Q: What does PBE0 give for Li5ReO6 (C2/m)?
A: The theoretical band gap is 4.07 eV.

Task: estimate the LDA result for the (110) surface of CsCl-type RuSi (Pm-3m) (8.2 Å film).
Answer: mean distance to the closest neighbouring atom 2.453 Å, slab thickness between the outermost nuclei 6.176 Å and shortest nearest-neighbor distance 2.406 Å

Task: estimate the PBEsol result for ZnHg5Te6 (P1).
Answer: a-axis lattice constant 4.549 Å, lattice parameter b 7.652 Å, unit cell dimension c 10.93 Å, ρ 8.680 g/cm^3, mean distance to the closest neighbouring atom 2.709 Å and average distance between Zn and its 4 nearest neighbours 2.682 Å

Q: What does PBEsol give for monoclinic LiAsSe2(110) (C2/m, No. 12) (thickness t = 10.9 Å)?
A: The γ_surf is 0.17 J/m².

Task: estimate the r2SCAN result for Hg substituting for Al in NbRu2Al (Fm-3m) (1 in 8).
Answer: a-axis lattice constant 6.181 Å, ⟨d_NN⟩ (dopant site, 8-fold coordination) 2.760 Å and relative change in volume per atom 1.273 %

Task: estimate the r2SCAN result for Ge substituting for P (site 3 of 6) in monoclinic ordered Ta0.5Nb0.5P (Cm, No. 8) (substituted fraction x = 1/18).
Answer: a-axis lattice constant 15.21 Å, lattice parameter b 3.334 Å, unit cell dimension c 10.05 Å, ⟨d_NN⟩ (dopant site, 6-fold coordination) 2.589 Å and relative change in volume per atom 0.613 %

Q: What does PBEsol give for rhombohedral InZnScO4(11-20) (R3m, No. 160) (thickness t = 8.5 Å)?
A: The γ_surf is 1.12 J/m².

Task: estimate the PBE result for a (010) film of WGeSi (about 8 Å thick ({001} on the underlying tetragonal axes), with C for the outermost Ge).
Answer: DOS within ~0.2 eV of E_F 0.537 states/eV per atom

Task: estimate the SCAN result for ZB GaAs(110) (thickness t = 10.2 Å) (remark: doubtful: it includes the strain energy of another functional's geometry).
Answer: γ_surf 0.73 J/m²
Experimentally, it has a surface energy of 0.76 J/m² ((110) face, fracture surface energy).

Q: What does PBEsol give for a neutral Mo vacancy (site 2 of 2) in MoN (P63/mmc) (32-atom cell) (remark: doubtful: the average over energy may be far from the value at the Fermi level itself, and can even change the other way)?
A: The DOS within ~0.4 eV of E_F is 0.394 states/eV per atom.

Task: estimate the r²SCAN+D3(BJ) result for B2 CdAg(110) (thickness t = 9.4 Å) (remark: doubtful: it includes the strain energy of another functional's geometry).
Answer: γ_surf 1.08 J/m²

Q: What does PBEsol give for ZrSiC2 (P3m1)?
A: The ΔE_f is 0.02 eV/atom.